Calculated properties

- ZnHf₂Sb₂ (Immm, orthorhombic): r²SCAN net magnetic moment 0.00 μB per atom
- UO2 (Cmc21): r2SCAN+U (remark: the magnetic order is undecided) largest atomic moment 1.67 μB, magnetisation 0.56 T, lead of parallel spins over the best other order 1 meV per magnetic atom [lab value: UO2 (phase not stated): ordered moment 1.78 μB (for U, antiferromagnetic state, from form-factor fit, neutron diffraction)]
- rock-salt NaCl (Fm-3m): GGA-PBE bulk modulus 24 GPa [lab value: bulk modulus 25 GPa (cubic, polycrystal, 293 K)]
- CoZnSe₂ (P4̄m2, tetragonal): r²SCAN volume 21.9 Å³ per atom